compound & space group & case & theory & result \\
\hline
Al$_{2}$Ga$_{2}$ZnMgO$_{8}$ & #44 & biaxially strained by -0.5% in the (001) plane & GW (G₀W₀@r²SCAN) & optical absorption threshold at 10 per micron 6.888 eV; reflectivity R(λ = 589 nm) 6.978 %; index of refraction n for 589 nm light 1.718; 589 nm extinction coefficient 0.000; index of refraction n for 193 nm light 1.993; 193 nm extinction coefficient 0.087 \\
TaAg$_{2}$LiSe$_{4}$ & #82 & -3% axial strain in the [100] direction & DFT-r2SCAN & E$_{strain}$ 1.761 meV atom⁻¹; uniaxial stress (tension positive) -0.698 GPa \\